DFT results

At the RPBE on r2SCAN geometries level, Ti_Cu in a-Cu50Ta50 (average over sites) (remark: not checked against measurements; a learned potential made the glass; only 1 site gave a value; sites were chosen for an easy hop of the host's atom) shows a vacancy-mediated migration barrier into an adjacent Cu vacancy of 0.50 eV.